- m-HfO2 (-101) slab in vacuum (P21/c, 8 cation layers), with 3 HF taken up on each face per 35 Å² cell: r2SCAN+rVV10 (remark: not checked against measurements) effective coordination number in cation layer 1 from the surface, averaged over both faces 6.6, effective coordination number in cation layer 2 from the surface, averaged over both faces 6.7, effective coordination number in cation layer 3 from the surface, averaged over both faces 6.8, effective coordination number in cation layer 4 from the surface, averaged over both faces 6.8
- free-standing Hf0.5Zr0.5O2 slab (parent phase: polar orthorhombic Pca21, orientation: (010), cation layers: 4), polar axis c, Hf and Zr in alternate planes, with 2 × (O replaced by 2 F) on each face per 27 Å² cell: r2SCAN+rVV10 (remark: not checked against measurements; it may have no barrier to the lower form; only metastable) effective coordination number (ECN) in cation layer 1, counting from the face with higher E_vac 6.2, effective coordination number (ECN) in cation layer 2, counting from the face with higher E_vac 6.8, effective coordination number (ECN) in cation layer 3, counting from the face with higher E_vac 6.5, effective coordination number (ECN) in cation layer 4, counting from the face with higher E_vac 6.7
- m-ZrO2 (-101) slab in vacuum (P21/c, 8 cation layers), with 5 H2O taken up on each face per 35 Å² cell: r2SCAN+rVV10 (remark: not checked against measurements) effective coordination number in cation layer 1 from the surface, averaged over both faces 6.5, effective coordination number in cation layer 2 from the surface, averaged over both faces 6.8, effective coordination number in cation layer 3 from the surface, averaged over both faces 6.7, effective coordination number in cation layer 4 from the surface, averaged over both faces 6.7